Calculated properties

With HSE06, we obtain for TaV5Nb [P-1] a density of states within about 0.4 eV of the Fermi level of 0.912 states/eV per atom and an energy of mixing from Ta6Nb and V6Nb in the R-3 structure of 13.45 meV/atom.

With r2SCAN, we obtain for a neutral iridium vacancy defect (5-fold site) in tetragonal Ir3PtSi4Zr2 [P-4m2] (supercell of 40 atoms) a density of states within about 0.4 eV of the Fermi level of 0.350 states/eV per atom.

With HSE06, we obtain for the (100) surface of MgLaRhSi2 [I-4m2] (10.3 Å film) a work function of 3.65 eV.

Calculations on Cd4ZnHgS4Se2 [Cm] with HSE06 (remark: doubtful: it includes the strain energy of another functional's geometry) yield an energy of mixing from Cd2HgS2Se and Cd2ZnS2Se in the Cmc21 structure of 3.460 meV/atom.

With PBEsol, we obtain for an orthorhombic Ag2CuZn3(010) slab [Cmmm] (film 6.3 angstroms in thickness) a work function of 4.57 eV.

With HSE06, we obtain for Hg substituting for Zn (next to 1 Pd and 9 Zn) in LaPdZn11 [P-1] (1 in 22) a density of states within about 0.4 eV of the Fermi level of 0.288 states/eV per atom.

Calculations on a neutral rhodium antisite on the yttrium site in hexagonal Rh2SnY [P6_3/mmc] (supercell of 32 atoms) with r2SCAN yield a density of states within about 0.4 eV of the Fermi level of 0.689 states/eV per atom.

With LDA, we obtain for Br substituting for S (site 3 of 6) in Sb3AsS6 [P21/m] (1 in 24) (remark: doubtful: it includes the strain energy of another functional's geometry) a substitution energy of -0.46 eV.